DFT results

At the r2SCAN with spin–orbit coupling level, cadmium zinc telluride (CdZnTe2) in R3m, rhombohedral shows a undoped carriers of each sign (600 K) of 5.3e+14 per cm³ and a undoped carriers of each sign (900 K) of 3e+16 per cm³.

According to r2SCAN with spin–orbit coupling, YB2C2 in P4/mbm, tetragonal (remark: The undoped crystal's own electrons and holes change the coefficient by 10 μV/K or more up to 10²¹ per cm³ at 300 K, up to 10²¹ at 600 K and up to 10²¹ at 900 K, and the second set's often at heavier doping and lower temperature too. Those values, of which some even have their sign reversed, hang on the overlap, and on giving electrons and holes the same relaxation time. r2SCAN can close a real gap. HSE06 gives these bands no gap) has a undoped carriers of each sign (300 K) of 3.4e+21 per cm³, a undoped carriers of each sign (600 K) of 3.4e+21 per cm³ and a undoped carriers of each sign (900 K) of 3.5e+21 per cm³.

According to r2SCAN with spin–orbit coupling, barium rhodium boride (BaRh2B2) in I4/mmm, tetragonal (remark: The undoped crystal's own electrons and holes change the coefficient by 10 μV/K or more up to 10²¹ per cm³ at 300 K, up to 10²¹ at 600 K and up to 10²¹ at 900 K, and the second set's often at heavier doping and lower temperature too. Those values hang on the overlap, and on giving electrons and holes the same relaxation time. r2SCAN can close a real gap) has a undoped carriers of each sign (300 K) of 1e+21 per cm³, a undoped carriers of each sign (600 K) of 1.1e+21 per cm³ and a undoped carriers of each sign (900 K) of 1.3e+21 per cm³.

According to r2SCAN with spin–orbit coupling, Ag6SeSF2 in P1, triclinic (remark: The undoped crystal's own electrons and holes change the coefficient by 10 μV/K or more up to 10¹⁸ per cm³ at 600 K and up to 10¹⁹ at 900 K, and the second set's often at heavier doping and lower temperature too. Those values, of which some even have their sign reversed, hang on the gap, and on giving electrons and holes the same relaxation time. r2SCAN usually makes a gap too narrow. HSE06 gives these bands a gap of 1.28 eV) has a undoped carriers of each sign (600 K) of 6.1e+16 per cm³ and a undoped carriers of each sign (900 K) of 1.3e+18 per cm³.

At the r2SCAN with spin–orbit coupling level, lanthanum phosphide (LaP7) in P21/c, monoclinic (remark: The undoped crystal's own electrons and holes change the coefficient by 10 μV/K or more up to 10¹⁹ per cm³ at 900 K, and the second set's often at heavier doping and lower temperature too. Those values hang on the gap, and on giving electrons and holes the same relaxation time. r2SCAN usually makes a gap too narrow. HSE06 gives these bands a gap of 1.43 eV) shows a undoped carriers of each sign (600 K) of 1.2e+16 per cm³ and a undoped carriers of each sign (900 K) of 6.6e+17 per cm³.

According to r2SCAN with spin–orbit coupling, 2H-WSe2 in P63/mmc, hexagonal (remark: The undoped crystal's own electrons and holes change the coefficient by 10 μV/K or more up to 10¹⁸ per cm³ at 900 K, and the second set's often at heavier doping and lower temperature too. Those values hang on the gap, and on giving electrons and holes the same relaxation time. r2SCAN usually makes a gap too narrow. HSE06 gives these bands a gap of 1.40 eV) has a undoped carriers of each sign (600 K) of 3.5e+15 per cm³ and a undoped carriers of each sign (900 K) of 2.3e+17 per cm³.

At the r2SCAN with spin–orbit coupling level, Ge7Si25 in P1 (remark: The undoped crystal's own electrons and holes change the coefficient by 10 μV/K or more up to 10¹⁸ per cm³ at 600 K and up to 10¹⁹ at 900 K, and the second set's often at heavier doping and lower temperature too. Those values hang on the gap, and on giving electrons and holes the same relaxation time. r2SCAN usually makes a gap too narrow. HSE06 gives these bands a gap of 1.03 eV) shows a undoped carriers of each sign (600 K) of 8.7e+16 per cm³ and a undoped carriers of each sign (900 K) of 1.6e+18 per cm³.

At the r2SCAN with spin–orbit coupling level, BaAg2GeSe3S in P1, triclinic (remark: The undoped crystal's own electrons and holes change the coefficient by 10 μV/K or more up to 10¹⁹ per cm³ at 900 K, and the second set's often at heavier doping and lower temperature too. Those values hang on the gap, and on giving electrons and holes the same relaxation time. r2SCAN usually makes a gap too narrow. HSE06 gives these bands a gap of 1.13 eV) shows a undoped carriers of each sign (300 K) of 7.3e+13 per cm³, a undoped carriers of each sign (600 K) of 7.4e+16 per cm³ and a undoped carriers of each sign (900 K) of 1e+18 per cm³.